Calculated properties

| Crystal | Symmetry | System | Theory | Remark | Result |
|---|---|---|---|---|---|
| pair of neutral Cr and Fe atoms in vacuum | - | lowest electronic state found, spin-unrestricted | scalar-relativistic Hartree-Fock | unlike r2SCAN's | number of spin-up minus spin-down electrons with the atoms 0.2 Å apart 0.00 |
| a shorted capacitor of wurtzite GaN (0001) between N-ended TiN(111) electrodes | - | 8 cation planes thick, rock-salt TiN strained to fit the film, abrupt single-domain model | self-consistent HSE06 on r2SCAN+rVV10 geometries | the same calculation in HSE06 missed its lab check; the electrode is strained by up to 6.6%; an electrode reconstructed; sensitive to the k-mesh; in GaN, electron barriers came out too high and hole barriers too low; a hybrid is unreliable in the metal | electron Schottky barrier height with polarization pointing away from the interface 1.35 eV; electron barrier Φ_e at the interface with positive bound polarization charge 1.30 eV; E_F − E_V at the interface that the polarisation points away from 1.92 eV; p-type SBH (polarization into the interface) 1.97 eV |
| Hf0.5Zr0.5O2 in the antipolar Pbca structure, dual-substituted on the cation sublattice with 6.25% Y and 6.25% Ta | - | stress-free, one quasi-random Hf14Zr14Y2Ta2O64 cell | r2SCAN+rVV10 | - | effective coordination number of Y 6.8; mean bond length at Y sites 2.262 Å; effective coordination number of Hf 6.8; mean bond length at Hf sites 2.136 Å; effective coordination number of Zr 6.8; mean bond length at Zr sites 2.148 Å |
| hydroxylated ZrO2(-111) in the monoclinic phase, with 4.5 bridging OH/nm² | - | reaction MoCl5 → MoCl4* + Cl* at a full inhibitor layer of aniline (bound by aniline + OH* → C6H6N* + H2O; 2.3 per nm²), 1.33 nm² cell | rev-vdW-DF2//r2SCAN+rVV10 | not checked against measurements; an unconfirmed saddle; other bonds change too | ΔE_TS (vs. separated reactants) -1.49 eV; reaction barrier from the adsorbed state 0.01 eV; TS energy on the inhibited surface relative to that on the uninhibited surface, each at its best site 0.98 eV |
| NiAsSe | P213, no. 198 | r2SCAN structure | HSE06 | - | product of bulk resistivity and electron mean free path, ρ₀λ, for constant mean free path 16.7 ×10⁻¹⁶ Ω m² |
| an O vacancy near the interface of Al2O3 on Al0.25Ga0.75N(0001) | - | 0.8 Å into the amorphous Al2O3 from interface 1, the Ga face, (0001), of Al0.25Ga0.75N against Al2O3, total charge 0, reaction: the O vacancy + H2 → 2 H on its cations | RPBE | one path at one site in one model; an end point may not be fully relaxed; more than one step, with one saddle converged; not checked against measurements | activation barrier in the forward direction 0.66 eV |
| gas-phase ligand exchange Rh(acac)3 + BH3 → RhH(acac)2 + BH2OC(CH3)(CHC(CH3)(O)) | - | acac: acetylacetonate | transition-state theory with Eckart tunneling on PBE0-D3(BJ)//ωB97X-D3(BJ) | not checked against measurements; overstated, as the saddle lies below the reactants | base-10 logarithm of the limiting high-pressure rate constant k_∞ in cm³ molecule⁻¹ s⁻¹ at 100 °C -14.0; base-10 logarithm of the limiting high-pressure rate constant k_∞ in cm³ molecule⁻¹ s⁻¹ at 200 °C -13.8; base-10 logarithm of the limiting high-pressure rate constant k_∞ in cm³ molecule⁻¹ s⁻¹ at 300 °C -13.7; base-10 logarithm of the limiting high-pressure rate constant k_∞ in cm³ molecule⁻¹ s⁻¹ at 400 °C -13.6 |
| a free-standing (100) film of 6 cation layers cut from monoclinic (P21/c) HfO2 | - | with 1 NH3 taken up on each face per 27 Å² cell | one-shot HSE06 on r2SCAN+rVV10 orbitals and geometries | this method missed its lab check; sensitive to the arrangement of H; the k-mesh can miss a band edge | ionisation energy from the bulk band edge (mean of both faces) 6.59 eV |
| OH-terminated amorphous SiO2 (4.1 OH nm⁻²) | - | tetrakis(tert-butoxo)hafnium adsorbed on a full inhibitor layer of (dimethylamino)trimethylsilane (bound by SiMe3(NMe2) + H* → SiC3H9* + C2H7N; 2.8 per nm²), 1.45 nm² cell, gas at 10 Pa | transition-state theory on HSE06-D3(BJ)//r2SCAN+rVV10 | not checked against measurements; one patch of a glass that a learned potential made; the slab has a lower form; with estimated vibrations | log10 of the equilibrium site occupancy (fraction of sites) by the intact molecule at 250 °C, neglecting reactions -9.3 |
| non-crystalline InGaZnO4 | - | O atom (bonded to 2 In, 1 Ga and 1 Zn; 3.69 Å from the defect) at an O vacancy holding one H (charge +1; as H on metal; the missing O was bonded to 1 In and 2 Ga; nearest metals Ga at 1.9 Å, Ga at 2.1 Å, In at 2.3 Å, Zn at 2.8 Å and Zn at 3.1 Å) | HSE06 on r2SCAN geometries | such values missed their lab check; a learned potential made the glass; includes a lasting rearrangement of the glass | C_Q(¹⁷O) 5.02 MHz |
| an isolated pair of neutral Pd and Os atoms | - | lowest electronic state found, spin-unrestricted | scalar-relativistic r2SCAN | - | number of spin-up minus spin-down electrons with the atoms 1.8 Å apart 4; number of spin-up minus spin-down electrons with the atoms 2 Å apart 4; number of spin-up minus spin-down electrons with the atoms 2.2 Å apart 4 |
| gaseous BCl2(StBu) | - | name: (tert-butanethiolato)dichloroborane | ωB97X-D3(BJ) | - | minimum center–ligand bond length r(B–Cl) 1.753 Å; largest B–Cl separation between centre and ligand 1.758 Å; R_B–S 1.773 Å; θ_Cl-B-Cl 117 °; min ∠Cl-B-S 115 °; maximum Cl–B–S valence angle 128 ° |
| adsorbed SiFCH3 on Si-terminated TaSi2(10-12) | - | - | rev-vdW-DF2 | this method missed its lab check | ΔE_form (ref. CH4(g), SiH4(g), HF(g), H2(g)) -1.44 eV |
| OH-terminated amorphous TiO2 (4.1 OH nm⁻²) | - | reaction O-H* + HfCl4 → O-HfCl3* + HCl at a full inhibitor layer of pyridine (bound by pyridine + H* → C5H6N*; 1.4 per nm²), less one molecule per cell,, 1.46 nm² cell, gas at 10 Pa | transition-state theory on ωB97M-V//r2SCAN+rVV10 | not checked against measurements; one patch of a glass that a learned potential made; with estimated vibrations | Arrhenius activation energy at 250 °C, relative to the adsorbed state 1.47 eV; common logarithm of the forward reaction rate coefficient (per second, from the adsorbed state) at 250 °C -1.0; log10(k_rev/s⁻¹) at 250 °C 10.3; −k_B d ln k_des/d(1/T) of the gaseous product at 250 °C 0.34 eV; base-10 logarithm of the product desorption rate constant in s⁻¹ at 250 °C 12.5; lg of the reactive collision probability at the surface at 250 °C 0.0 |
| F substituting for one Si atom 2.1 Å beneath the Ru/Si-terminated (110) surface of CsCl-type RuSi | - | - | BEEF-vdW on rescaled rev-vdW-DF2 geometries | the same calculation in rev-vdW-DF2 missed its lab check on pure metals | substitution energy ΔE_sub (F source: HF gas minus 0.5 H2, Si sink: solid Si) 4.21 eV; energy change on moving the impurity to this site from an equivalent site 4.2 Å below the surface 0.53 eV |
| unimolecular decomposition of AsFCl(g) to AsF(g) and Cl(g) | - | - | B2GP-PLYP-D3(BJ)//ωB97X-D3(BJ) | not checked against measurements | BDE(0 K) 3.24 eV |
| reaction Ti(N(CH3)2)2(NH)Cl2* → Ti(N(CH3)2)2(HCl)NCl* on N/Ti-terminated TiN(100) | - | - | r2SCAN+rVV10//rev-vdW-DF2 | the same calculation in rev-vdW-DF2 missed its lab check | activation barrier relative to the adsorbed reactant 1.99 eV |
| vanadium-for-tungsten substitution paired with an adjacent hydrogen adatom in free-standing 2H-phase monolayer WSe2 | - | - | r2SCAN+rVV10 | - | equilibrium charge state at midgap 0.00 e |
| β-Si3N4 | P63/m | interstitial H, charge 0, spin 1/2, about C3h symmetry, nucleus: Si with 4 N at 1.73 to 1.74 Å, 3.96 Å from the atom with the most spin, mean of 6 alike | DD-PBE0 on HSE06 geometries | this charge is never the stable one | Voronoi atomic spin population ρ 0.000 electrons |
| Ti on Hf's site in a stack of monoclinic HfO2(010) between TiN(001) electrodes | - | 3.3 Å from the electrode's outer plane at interface 1, in the monoclinic HfO2, at a site bonded to 7 O, 9.4×10¹³ per cm² | HSE06 | one site in one model; includes another atom's leaving its site; includes a wider rearrangement of the stack; its own relaxation would lower it; a hybrid's energy for a metal is a doubtful reference; not checked against measurements | formation energy at the electrode's Fermi level (against hcp Ti and hcp Hf) 1.02 eV |
| gaseous IrCl3 | - | - | ωB97M-V//PBE0-D3(BJ) | - | singlet–triplet energy difference E(S) − E(T) 21.7 kJ mol⁻¹ |
| gaseous (SiMe2O)3⁺ | - | doublet, cation of: hexamethylcyclotrisiloxane | ωB97X-D3(BJ) | - | min. signed Hirshfeld charge on one CH3 unit -0.02 e; max. signed Hirshfeld charge on one CH3 group 0.30 e; least positive Hirshfeld partial charge among the silicon atoms 0.53 e; maximum Hirshfeld partial charge among the Si atoms 0.60 e; least positive Hirshfeld partial charge among the oxygen atoms -0.35 e; maximum Hirshfeld partial charge among the O atoms -0.32 e |
| Ce-substituted beta-Ga2O3 (C2/m, Ga-site fraction 2.5%, dopant concentration 9.5×10²⁰ cm⁻³) | - | periodic array of neutral dopants, site beside 6 O, at the undoped r2SCAN lattice, no spin-orbit coupling | TASK on r2SCAN geometries | not checked against measurements; dopant states pin the Fermi level, so the carrier count is an estimate | E_C(doped) − E_C(undoped) with the host cores aligned 0.089 eV; conduction-band-edge spectral weight after doping 94 %; Ce character at the bottom of the conduction band 0.4 %; CBM spin splitting (minority − majority) 0.005 eV |
| adsorbed OH on Si-terminated NbSi2(10-12) | - | - | rev-vdW-DF2 | - | net Bader charge of the adsorbate -0.79 e; ΔΦ (after minus before adsorption) at one adsorbate per 1.53 nm² -0.22 eV; highest-frequency harmonic mode of the adsorbate 3602 1/cm |
| nitrided SiO2 on the (0001) and (000-1) faces of 4H-SiC | - | Si atom (bonded to 1 N at 1.80 Å and 3 C at 1.91 to 1.95 Å; 1.3 Å into the 4H-SiC from the interface at the C face (000-1) of 4H-SiC) in a stack | r2SCAN ΔSCF on HSE06 geometries | atoms' shifts narrowly missed their lab check; one small model of the interface; the frozen core made Si's shifts 12% too large in test molecules | Si 2p core-level shift with respect to the mean binding energy in the 4H-SiC interior 0.66 eV |
| gas-phase dissociative electron attachment e⁻ + SiMe2I2 → SiMe2I + I⁻ | - | - | ωB97M-V//ωB97X-D3(BJ) | not checked against measurements | E_th (thermochemical, 0 K) 0.37 eV |
| disilicon dinitride oxide (Si2N2O) | Cmc21, no. 36 | N_O-O_N, charge -2 | r2SCAN | such values missed their lab check | initial-state N 1s core-level binding energy shift relative to pristine bulk for an atom 3.1 Å from the defect center (3rd highest value among 3 inequivalent site types at that distance) -1.86 eV; initial-state ΔE_B(N 1s) w.r.t. perfect crystal (one atom at r = 3.1 Å from defect center, 2nd highest value of 3 site types at this r) -1.74 eV; N 1s binding energy shift from the defect-free crystal in the initial-state approximation, for one atom 3.1 Å from the defect centre (highest value of 3 site types at this distance) -1.39 eV; initial-state ΔBE(N 1s) vs. defect-free crystal (single atom at r = 3.4 Å from defect center) -1.44 eV; initial-state ΔBE(N 1s) vs. defect-free crystal (single atom at r = 4.3 Å from defect center) -1.78 eV |
| amorphous indium zinc oxide with an atomic In:Zn ratio of 1:2 | - | In atom (with a share of the trapped electrons; neighbours O at 2.12, 2.13, 2.25, 2.40 and 2.57 Å; nearest metal Zn at 2.68 Å; 3.93 Å from the defect) at interstitial H (charge -1; as a hydroxyl; nearest metals Zn at 2.4 Å, In at 2.4 Å, In at 2.8 Å, Zn at 3.0 Å and In at 3.0 Å) | HSE06 ΔSCF on r2SCAN geometries | not checked against measurements; a learned potential made the glass; it may ionize in a larger cell; metals trap two of the electrons, and in HSE06 such forms are almost never as stable as charge +1; without the cell's charged background, about 0.2 eV higher per unit of positive charge | In 3d core-level binding energy shift relative to the In average in the defect-free film -0.26 eV |
| N-for-O substitution in amorphous Ga-Zn oxide with 1 Ga to every 5 Zn | - | at an O site originally bonded to Zn at 1.88 Å, Zn at 1.90 Å, Ga at 1.98 Å | r2SCAN | a learned potential made the glass; not checked against measurements, and a related check on crystals missed; the RPA puts such levels lower in energy; one site in one model; includes a lasting rearrangement of the glass | (+1/-1) transition level below the conduction band 0.40 eV |
| gaseous ZnMe(OH)⁺ | - | doublet, cation of: hydroxo(methyl)zinc | ωB97X-D3(BJ) | - | energy of zero-point vibrations 1.236 eV; harmonic wavenumber of the lowest-frequency vibration 66 1/cm; largest harmonic wavenumber 3846 1/cm |
| bare Ru(0001) | - | reaction Ti(NMe2)4 → C8H23N4Ti* + H* (by C-H scission; Ti(NMe2)4 = tetrakis(dimethylamido)titanium), 1.01 nm² cell, gas at 10 Pa | transition-state theory on optB88-vdW//r2SCAN+rVV10 | r2SCAN+rVV10 missed its lab check on sticking probabilities; crowded by its periodic images | Arrhenius activation energy at 250 °C, relative to the adsorbed state 0.35 eV; common logarithm of the forward reaction rate coefficient (per second, from the adsorbed state) at 250 °C 9.7; log10(k_rev/s⁻¹) at 250 °C 4.6; lg of the reactive collision probability at the surface at 250 °C 0.0 |
| amorphous In-Ga-Zn oxide (In:Ga:Zn = 1:3:2) | - | Ga atom (with a share of the trapped electrons; neighbours O at 1.91, 1.92 and 1.95 Å; nearest metal Zn at 2.37 Å; 2.94 Å from the defect) at interstitial H (charge -1; as a hydroxyl; nearest metals Ga at 2.3 Å, Zn at 2.5 Å, Ga at 2.8 Å, Zn at 2.8 Å and Ga at 2.9 Å) | r2SCAN | a learned potential made the glass; metals trap two of the electrons, and in HSE06 such forms are almost never as stable as charge +1 | gain ΔN_s in sphere-integrated s-state occupation, referenced to the same atom in the defect-free system 0.16 |